DFT results

According to DFT-LDA, CaIrP [No. 26] has a density of states N(E) averaged over approximately E_F ± 0.4 eV of 0.561 states/eV per atom.
According to r²SCAN+D3(BJ), ordered SnS1.2Te0.8 [No. 156] ((0001) plane strained biaxially by -1.6%) has a density of states N(E) averaged over approximately E_F ± 0.4 eV of 0.285 states/eV per atom and an average in-plane stress (tensile positive) of -1.852 GPa.
At the rVV10 level, USSe [Pnma] (+1.5% uniaxial strain along [100]) shows a density of states N(E) averaged over approximately E_F ± 0.4 eV of 1.401 states/eV per atom, a DOS spin polarization near E_F of 96.92 % and a maximum local spin moment of 1.919 Bohr magnetons.
According to r²SCAN, Fe2NiB [No. 82] (uniaxially strained by -0.5% along [001]) has a density of states N(E) averaged over approximately E_F ± 0.4 eV of 0.641 states/eV per atom, a DOS spin polarization near E_F of -50.18 %, a maximum local spin moment of 2.748 Bohr magnetons, a strain energy of 0.211 meV per atom and a σ_uniaxial (tensile > 0) of -1.565 GPa.
According to DFT-LDA, Sc3CoAg2 [No. 65] ((001) plane strained biaxially by +1.2%) has a density of states N(E) averaged over approximately E_F ± 0.4 eV of 0.771 states/eV per atom, a strain energy of 1.920 meV per atom and an average in-plane stress (tensile positive) of 1.620 GPa.
According to AM05, MoAl5 [No. 150] has a density of states N(E) averaged over approximately E_F ± 0.4 eV of 0.237 states/eV per atom.
At the optB88-vdW level, Al6BSb7 [R3m] shows a density of states N(E) averaged over approximately E_F ± 0.4 eV of 0.065 states/eV per atom.
At the HSE06+D3(BJ) level, Ta2WTiSe8 [P-6m2] shows a density of states N(E) averaged over approximately E_F ± 0.4 eV of 0.284 states/eV per atom.